First-principles data

| compound | space group | system | method | remark | maximum host-atom displacement [Å] |
|---|---|---|---|---|---|
| trigonal Al2InGaO6 | P-3m1, No. 164 | neutral O interstitial (O_i), 30-atom host supercell | DFT-PBE | - | 0.711 |
| monoclinic Ag2In5 | C2/m, No. 12 | neutral C interstitial defect (C_i), 28-atom host supercell | DFT (r2SCAN) | - | 0.214 |
| tetragonal TlInTe5 | I-4, No. 82 | neutral Tl interstitial (Tl_i), 28-atom host supercell | DFT-PBEsol | - | 0.446 |
| zinc-blende HfC | - | neutral Hf interstitial (Hf_i), 32-atom host supercell | DFT (r2SCAN) | - | 0.268 |
| monoclinic Ge5SiN8 | Pm, No. 6 | neutral H interstitial defect (H_i), 28-atom host supercell | DFT-PBE | - | 0.309 |
| monoclinic Ga2AlAs2Sb | Cm, No. 8 | neutral Ga interstitial (Ga_i), 36-atom host supercell | DFT-PBE | - | 0.164 |
| trigonal In3GaSe3S | P3m1, No. 156 | neutral H interstitial defect (H_i), 32-atom host supercell | PBE+D3(BJ) | - | 0.667 |
| orthorhombic Sb2Se3 | Pnma, No. 62 | neutral O interstitial defect (O_i), 40-atom host supercell | PBE+D3(BJ) | - | 0.686 |
| IrPtSi2 | P21/m | neutral Ir interstitial, 32-atom cell | DFT-PBE | - | 0.337 |
| BaSrHf2O6 | Cmmm | neutral Sr interstitial, 30-atom cell | DFT (r2SCAN) | - | 1.226 |
| WC-type NbN | - | neutral N interstitial (N_i), 54-atom host supercell | DFT-PBE | - | 0.634 |
| orthorhombic InGa3Sb3As | Amm2, No. 38 | neutral Cu interstitial defect (Cu_i), 32-atom host supercell | DFT (r2SCAN) | - | 0.173 |
| trigonal Cd2PI | P3m1, No. 156 | neutral P interstitial (P_i), 36-atom host supercell | DFT-PBEsol | - | 1.958 |
| rhombohedral FeF3 | R-3c, No. 167 | neutral Kr interstitial defect (Kr_i), 32-atom host supercell | DFT (r2SCAN) | not the ground state | 0.593 |
| cubic Fe | Fm-3m, No. 225 | neutral H interstitial defect (H_i), 27-atom host supercell | DFT-PBEsol | doubtful: the cell may not be fully relaxed | 0.047 |
| wurtzite CdS | - | neutral S interstitial (S_i), -1.6% biaxial strain in the (0001) plane, 36-atom supercell | DFT-PBE | - | 1.168 |